{"formula": "(1 0 0) Ge5Si surface", "sg": "C2/m, monoclinic", "case": "11.9 Å slab, dangling bonds saturated with H", "xc": "PBEsol", "ionization potential [eV]": 4.3}
{"formula": "Ba2Zn4AlSn3", "sg": "C222", "xc": "r²SCAN+rVV10", "density of states within about 0.4 eV of the Fermi level [states/eV per atom]": 0.272}
{"formula": "(0 0 1) Ta4Nb surface", "sg": "I4/m, tetragonal", "case": "thickness t = 9.8 Å", "xc": "r2SCAN", "work function [eV]": 3.7}
{"formula": "Fe5Co4Pd", "sg": "P4/m", "case": "(101) surface, 10.4 Å film", "xc": "r²SCAN+rVV10", "work function [eV]": 4.2}